DFT results

According to GLLB-SC, AlB3N4 [Pm] (+1% uniaxial strain along [100]) (remark: doubtful) has a direction-averaged hole mass m_h (harmonic mean) of 0.986 m0.
At the r2SCAN level, cubic Mo4GaSe8 [F-43m, #216] (+1% (111) biaxial strain) (remark: doubtful: the cells may differ in a second way, such as a distortion that only some of them made, so their differences needn't come from the stated change) shows a largest atomic spin magnetic moment of 0.190 Bohr magnetons.